Calculated properties

According to r2SCAN, Mo transport along the Σ9 (221) symmetric [1-10]-tilt grain boundary in face-centered cubic Rh (remark: this method missed its lab check) has a substitutional molybdenum energy relative to the most stable molybdenum state there of 0.00 eV, an energy of the Mo–vacancy pair on the Rh lattice sites above the Mo ground-state configuration there of 1.47 eV and an energy penalty for Mo as an interstitial or interstitialcy relative to its most stable state there of 2.06 eV.